DFT results

1. K3AuO(110)/SrF2(110) junction: r²SCAN+rVV10 with HSE06 band edges barrier height for holes going from K3AuO to SrF2 4.36 eV, barrier height for electrons going from SrF2 to K3AuO -3.31 eV
2. Zn2SnO4(001) [spinel (100)]/MgGeAs2(001) junction: r²SCAN+rVV10 with HSE06 band edges barrier height for holes going from Zn2SnO4 to MgGeAs2 -2.98 eV, barrier height for electrons going from MgGeAs2 to Zn2SnO4 -1.68 eV